First-principles data

PH* on Al-terminated θ-CuAl₂(001)
functional: rev-vdW-DF2
shortest P–Al bond length between adsorbate and surface: 2.38 Å
adsorbate P–H bond length: 1.43 Å